Calculated properties

Task: estimate the SevenNet-l3i5 (machine-learned potential) result for tantalum pentoxide (Ta2O5) (Cmmm, #65).
Answer: E − E(I4/mmm) -124.1 meV per atom